Computed values

Crystal  Space group  System  Theory  Result
Cs3Fe2AuAl2H12  P-1  (1-20) surface, no spin  r2SCAN+rVV10  γ$_{surf}$ 0.26 J/m2
BiIrSe$_3$  Pnma  temperature: 300  Boltzmann equation in r2SCAN+rVV10  lattice thermal conductivity (κ$_{xx}$ + κ$_{yy}$ + κ$_{zz}$)/3 at room temperature (r2SCAN, BTE) 4.09 W/mK; worst-direction phonon thermal conductivity k$_{ph}$ at room temperature (Boltzmann transport, r2SCAN) 1.93 W/mK; κ$_L$ anisotropy (max/min) at room temperature from the r²SCAN phonon BTE 4.31; average phonon linewidth-to-frequency ratio at room temperature from the Boltzmann transport equation with r2SCAN 0.70 %; off-diagonal fraction κ$_{OD}$/κ$_L$ at room temperature (BTE, r2SCAN) 2.28 %
Ba$_2$PbInTi$_2$Nb$_2$O$_{12}$  P-4m2  -  Meep, on r2SCAN  wire-grid extinction ratio (ER) at λ = 248 nm 51.1 dB; pass-axis transmittance of the wire grid at 248 nm 41 %
SnGeTe$_2$  Cc  -  r²SCAN  average volume per atom 30.9 Å³ per atom